Computed values

At the r²SCAN level, Bi2TiO5 in Cmc21 shows a hydrostatic pressure coefficient of the energy gap of 30.0 meV/GPa, a calculated hydrostatic deformation potential of the gap (dE_g/dlnV) of -1.17 eV, a calculated direct-gap volume deformation potential a_V of -1.17 eV and an inverse volume compressibility of 39.0 GPa. According to r2SCAN+rVV10, BaHgBr4 in I41/a has an energy offset between the first and second valence bands of 0.00 eV. At the r²SCAN level, Ca3La2Ag9 in C222 shows an intraband plasma frequency of 3.08 eV, a root mean square (RMS) electron velocity on the Fermi surface of 3.95 ×10⁵ m/s, a ρλ of 22.3 ×10⁻¹⁶ Ω m², a minimum plasma frequency of 2.97 eV, a largest intraband plasma frequency of 3.17 eV and a best-axis ρλ of 21.1 ×10⁻¹⁶ Ω m². At the r²SCAN level, CsAuF6 in R-3 shows a hydrostatic pressure coefficient of the energy gap of -19.5 meV/GPa, a calculated hydrostatic deformation potential of the gap (dE_g/dlnV) of 0.29 eV, a calculated direct-gap volume deformation potential a_V of 0.29 eV and an inverse volume compressibility of 15.0 GPa. At the r2SCAN+rVV10 level, Cs2K3CuAs2 in P63/mmc shows a m_h (∥ ab) of 2.4 m0 and an effective mass of holes in the c direction of 1.0 m0. According to r²SCAN, LaPd2Ge2 in I4/mmm has a hyperbolic bandwidth of 0.00 eV and a mean imaginary dielectric constant ε₂ due to interband transitions at wavelengths of 800 to 2500 nm of 22. According to HSE, Sm(NH2SO3)3·2H2O in P-1 (remark: 4f levels left out) has a calculated smallest direct gap of 7.60 eV. According to r²SCAN, W3CoB3 in Cmcm has a ρλ product along the least favorable axis of 25.5 ×10⁻¹⁶ Ω m². According to HSE, PdBiAs in P213 has a calculated band gap of 0.00 eV. According to r²SCAN, V6FeRu5 in Immm has a density of states at the Fermi level of 0.98 per eV per atom. At the r2SCAN+rVV10 level, TlCoUSe3 in Cmcm shows an n-type DOS effective mass of 3.3 m0, an effective density of states in the conduction band at room temperature of 1.5e+20 per cm³, a spacing of the two lowest conduction bands in the spin channel of the CBM of 0.00 eV, an effective mass of a hole (m*_h) of 4.5 m0, a density of states effective mass of holes of 3.4 m0 and a valence-band effective DOS at room temperature of 1.6e+20 per cm³. At the r2SCAN+SOC level, Al2SbP in P-4m2 shows a spin-orbit-induced spin splitting in the valence band of 0.00 meV and a spin-splitting energy ΔE (CB) of 0.00 meV. According to r2SCAN+U, MnP3O9 in P212121 has a number of 3d electrons per manganese atom in filled states of 4.8, a centroid of the occupied Mn 3d PDOS (E_VBM = 0) of -3.30 eV, a number of 3p electrons per phosphorus atom in filled states of 1.1, a centroid of the occupied P 3p PDOS (E_VBM = 0) of -6.31 eV, a number of 2p electrons per oxygen atom in filled states of 5.0 and a centroid of the occupied O 2p PDOS (E_VBM = 0) of -3.54 eV. According to r²SCAN, TiVWCo9 in R3m has a magnitude of m_s(Ti) with SOC of 0.51 μB, a magnitude of m_s(V) with SOC of 1.13 μB, a magnitude of m_s(W) with SOC of 0.34 μB and a total m_s (with SOC) of 5.79 μB per formula unit. According to r²SCAN, GdRu4Sn6 in I-42m has a V/N of 21.1 Å3/atom. At the r²SCAN level, LuNiAl2 in Cmcm shows a mean atoms-in-molecules (AIM) basin volume for Lu of 15.3 Å³, a mean atoms-in-molecules (AIM) basin volume for Ni of 26.2 Å³ and a mean atoms-in-molecules (AIM) basin volume for Al of 12.7 Å³.